DFT results

DFT-r2SCAN gives YScIn2N4 in R3m (+3% biaxial strain in the (0001) plane, other dimensions held) an average electron effective mass of 0.22 m_0.
DFT-PBEsol gives ordered Mg0.25Hg0.75S in P-43m an average electron effective mass of 0.05 m_0.
DFT-PBEsol gives ordered Ge1.5Si1.5N4 in R3 (ε_[0001] = +3%, uniaxial) an average electron effective mass of 0.32 m_0.
optB86b-vdW predicts that C8H6N2O2S4 in P-1 (external pressure of 1 GPa) has an average electron effective mass of 0.89 m_0.
HSE12s predicts that LiNbPtZn in F-43m has an average electron effective mass of 0.25 m_0.
DFT (LDA) gives HfTi2SiC4 in P3m1 an average electron effective mass of 0.64 m_0.
r²SCAN+D3(BJ) gives C10H9BrClNO2 in P21 (at 8 GPa) an average electron effective mass of 2.05 m_0.
AM05 predicts that ordered Hf0.5Zr0.5O2 in P-4m2 ((001) biaxial strain, ε_∥ = +2.4%, ε_⊥ = 0) has an average electron effective mass of 0.79 m_0.
r²SCAN+rVV10 gives C6H16I2N2Pd in C2/c an average electron effective mass of 1.15 m_0.
rSCAN predicts that GaAl5P4N2 in Cm has an average electron effective mass of 0.22 m_0.
DFT (LDA) gives CsMg3ZnPAs2 in Pmm2 (-0.5% biaxial strain in the (010) plane) an average electron effective mass of 0.21 m_0.
DFT (LDA) predicts that Na3Ba3As2Bi in P-62m (at 1.5 GPa) has an average electron effective mass of 0.12 m_0.
DFT-HSE06 predicts that Mg2SiS4 in P-3m1 (ε_[11-20] = -2%, uniaxial) has an average electron effective mass of 0.33 m_0.
DFT (LDA) predicts that BiGaSeO6 in P312 (on the lattice of BiGaTeO6) has an average electron effective mass of 0.79 m_0.
DFT-HSE06 predicts that 3R-ScCuO2 (biaxially strained by +4.5% in the (11-20) plane) has an average electron effective mass of 0.66 m_0.
DFT-PBEsol predicts that MgZn6S6Se in R3m (external pressure of 1.5 GPa) has an average electron effective mass of 0.17 m_0.